Simulation summary

* Au2In (I4/mmm, #139), Cu_Au center, 1 out of 18: r2SCAN+rVV10 ΔE_sub 0.37 eV
* Ba2MgBi2 (C2/c, #15), Na_Mg center, 1 out of 6: SevenNet-l3i5 (machine-learned potential) ΔE_sub 0.26 eV
* tungsten tetrachloride (C2/m, #12), Br_Cl center (site 1 of 3), 1 out of 24: HSE06 (remark: doubtful: it includes the strain energy of another functional's geometry) ΔE_sub 0.37 eV
* Pt12AuSb3 (P4/mmm, #123), Zn_Pt center (site 1 of 5), 1 out of 24: r2SCAN+rVV10 (remark: doubtful: it includes the strain energy of another functional's geometry) ΔE_sub -1.00 eV
* Y3Sc3RuBi2 (P31m), Pb substituting for Bi, 1 in 6: r²SCAN ΔE_sub 0.44 eV
* Lu2Si2O7 (C2/m), Li substituting for Si, 1 in 6: r2SCAN+D3(BJ) ΔE_sub 11.06 eV
* Nb2Mn3Pt (P6_3/mmc, #194), Ni_Pt center, 1 out of 6: PBEsol ΔE_sub 0.71 eV
* pentavanadium octasulfide (C2/m, #12), Br_S center (site 2 of 3), 1 out of 16: MACE-MPA-0 (machine-learned potential) ΔE_sub 0.15 eV
* CsAgO (I4/mmm, #139), Pb_Ag center, 1 out of 12: r²SCAN ΔE_sub 0.34 eV
* CaMg3Al8 (P3m1), Sn substituting for Al (site 4 of 4), 1 in 24: r2SCAN+SOC (remark: doubtful: it includes the strain energy of another functional's geometry) ΔE_sub 0.39 eV
* Ni3In (P63/mmc), Ta substituting for In, 1 in 6: r²SCAN ΔE_sub -1.09 eV
* uranium(VI) oxide (P2_12_12_1, #19), Se_O center (site 1 of 3), 1 out of 24: GAM (remark: doubtful: it includes the strain energy of another functional's geometry) ΔE_sub 3.93 eV
* nickel aluminum oxide (I4_1/amd, #141), Rh_Al center, 1 out of 8: LDA (remark: doubtful: it includes the strain energy of another functional's geometry) ΔE_sub 5.78 eV
* Ag5Sn (R32, #155), Pb_Ag center (next to 10 Ag and 2 Sn), 1 out of 20: rev-vdW-DF2 (remark: doubtful: it includes the strain energy of another functional's geometry) ΔE_sub 0.46 eV
* Nb6Zn7 (R-3m, #166), Ga_Zn center (6-fold site), 1 out of 28: PET-OMAD-S (machine-learned potential) ΔE_sub -0.48 eV
* VPt9Pd2 (P4/mmm, #123), Cr_V center, 1 out of 4: r²SCAN (remark: doubtful: the cells may be in different spin or electronic states, so their differences needn't come from the stated change) ΔE_sub 0.40 eV
* pentamolybdenum trisilicide (C2/c, #15), Hf_Mo center (15-fold site), 1 out of 20: rev-vdW-DF2 (remark: doubtful: it includes the strain energy of another functional's geometry) ΔE_sub -0.93 eV
* Ti3AlC (Pm-3m), Sc substituting for Ti, 1 in 24: PBEsol ΔE_sub 0.28 eV
* Ni2Sn (P6_3/mmc, #194), Al_Ni center (11-fold site), 1 out of 24: r2SCAN+rVV10 (remark: doubtful: it includes the strain energy of another functional's geometry) ΔE_sub 0.96 eV
* γ′-Ni3Al (Pm-3m), As substituting for Al, 1 in 8: PBEsol ΔE_sub 0.71 eV
* La2CoGe2 (C2/m, #12), Y_La center (11-fold site), 1 out of 12: PET-MAD-S 1.6 (machine-learned potential) ΔE_sub 0.02 eV
* Ti6Ir7Al16 (Fm-3m, #225), Ga_Al center (13-fold site), 1 out of 16: LDA (remark: doubtful: it includes the strain energy of another functional's geometry) ΔE_sub 0.58 eV
* iron distannide (I4/mcm, #140), Ir_Fe center, 1 out of 8: r2SCAN+rVV10 (remark: not the ground state) ΔE_sub -0.92 eV
* MgLa2Zn4In3 (C222), Cd substituting for In (4-fold site), 1 in 9: optB88-vdW (remark: doubtful: it includes the strain energy of another functional's geometry) ΔE_sub 0.30 eV